WC predicts that HfNi3Si4 (space group Pm) (-4.5% biaxial strain in the (010) plane) has a near-Fermi-level density of states (DOS, window half-width ≈ 0.2 eV) of 0.465 states/eV per atom. r2SCAN meta-GGA gives cubic MnTiV$_{2}$ (space group Fm$\bar{3}$m) a calculated VBM–CBM gap of 0.00 eV. HISS predicts that orthorhombic Ir$_{4}$ScTi$_{2}$V$_{2}$Y (space group C222) has a volume per atom of 17.8 Å³ per atom. HSE06 hybrid DFT predicts that NaCaIrH6 (space group P4/nmm) (-0.8% biaxial strain in the (001) plane) has an electron effective mass of 0.53 m₀. DFT (PBEsol) gives UPdSn (space group P63/mmc) a volume per atom of 19.8 Å³ per atom. PET-OMat-S (machine-learned potential) predicts that trigonal CuNi$_{2}$Sn$_{2}$ (space group P3m1) has a Hill shear modulus of 50.67 GPa, a Hill Young's modulus E$_{H}$ of 133.1 GPa, a stiffness matrix element C11 of 191.8 GPa, a stiffness matrix element C12 of 104.4 GPa, a stiffness matrix element C13 of 62.66 GPa and a stiffness matrix element C33 of 227.5 GPa. r2SCAN meta-GGA predicts that tetragonal BiCeTe (space group P4/nmm) (under biaxial strain of -4.5% in the (100) plane, other dimensions fixed) (remark: doubtful: the cells may be in different spin or electronic states, so their differences needn't come from the stated change) has a magnetic moment per atom of 0.26 μB per atom. HSE06+BSE gives monoclinic C$_{2}$H$_{8}$FN$_{4}$O$_{4}$P (space group Cc) (ε_[001] = -0.5%, uniaxial) a binding energy E$_{bind}$ of the lowest momentum-direct exciton of 3.007 eV, a photon energy of the first optically allowed exciton resonance of 4.808 eV and a n at 589 nm including e–h interaction of 1.696.